{"formula": "AlN", "case": "complex of a sulfur-on-nitrogen substitution and a titanium-on-aluminum substitution, charge 0, spin 1, about C3v symmetry, nucleus: N with 4 Al at 1.93 to 1.94 Å and 1 Ti at 2.42 Å, 2.42 Å from the atom with the most spin", "xc": "r²SCAN on HSE06 geometries", "¹⁴N quadrupole coupling constant e²qQ/h [MHz]": 0.53, "∫(ρ↑ − ρ↓) dV over the atom's Voronoi cell [electrons]": 0.042}
{"formula": "GaN", "case": "complex of a lithium-on-gallium substitution and an interstitial hydrogen atom, charge 0, spin 1/2, about Cs symmetry, nucleus: N with 4 Ga at 1.94 to 1.96 Å, 3.0 Å from the atom with the most spin, mean of 2 alike", "xc": "r²SCAN on HSE06 geometries", "¹⁴N quadrupole coupling constant e²qQ/h [MHz]": 0.29, "∫(ρ↑ − ρ↓) dV over the atom's Voronoi cell [electrons]": 0.056}
{"formula": "h-BN", "case": "complex of a silicon-on-boron substitution and a boron vacancy, at the measured lattice, charge -3, spin 1/2, about C1 symmetry, nucleus: N with 2 B at 1.41 to 1.45 Å and 1 Si at 1.71 Å, 1.71 Å from the atom with the most spin", "xc": "HSE06", "remark": "the sign means little, as η is near 1", "¹⁴N quadrupole coupling constant e²qQ/h [MHz]": -0.42, "EFG asymmetry (Vxx − Vyy)/Vzz": 0.97}
{"formula": "HfZrO4", "sg": "Pc", "case": "N on O's site next to Si on Hf's site, polar orthorhombic phase, Hf and Zr in alternate (001) planes, charge +2, spin 1/2, on the O site with 2 Hf and 2 Zr at a mean 2.19 Å, about C1 symmetry, nucleus: N with 1 O at 1.36 Å, 1 Si at 1.81 Å and 1 Zr at 2.39 Å, part of the defect and with the most spin", "xc": "HSE06", "remark": "the sign means little, as η is near 1", "¹⁴N quadrupole coupling constant e²qQ/h [MHz]": 4.87, "EFG asymmetry (Vxx − Vyy)/Vzz": 0.92}